First-principles data

1. epitaxial Fe film lattice-matched in plane to fcc Co(111): r2SCAN+rVV10 (remark: this method missed its lab check on wetting) formation energy per atom of monolayer 1 relative to the unstrained bulk metal (negative = wetting) 0.12 eV, ΔE_f (ML 2) per atom vs. unstrained bulk metal 0.06 eV, ΔE_f (ML 3) per atom vs. unstrained bulk metal 0.08 eV, Δγ = (E_ML/sub − E_sub − N E_bulk)/A 0.35 J/m2, E_b(1 ML) = (E_slab + N E_atom − E_ML/slab)/N 4.77 eV, first-monolayer subsurface energy relative to the surface overlayer, per atom (negative if burial is favoured) -0.11 eV